Calculated properties

- wurtzite GaN (P63mc), vacancy of N, charge 0, spin 1/2, about Cs symmetry: HSE combined contribution of all gallium atoms to the net spin magnetisation 0.65 electrons, combined contribution of all nitrogen atoms to the net spin magnetisation 0.35 electrons
- GaInO4Zn (P2/m), complex formed by a nitrogen dopant on an oxygen site and a zinc antisite on the gallium site, S = 1/2 center in charge state +1 on the O site (2 Ga + 2 Zn, d_avg = 1.99 Å), symmetry close to Cs, host with ordered rows of Ga and Zn: PBEsol on HSE06 geometries (remark: this charge is never the stable one) combined contribution of all gallium atoms to the net spin magnetisation 0.00 electrons, combined contribution of all indium atoms to the net spin magnetisation 0.00 electrons, combined contribution of all nitrogen atoms to the net spin magnetisation 0.47 electrons, combined contribution of all oxygen atoms to the net spin magnetisation 0.44 electrons, combined contribution of all zinc atoms to the net spin magnetisation 0.08 electrons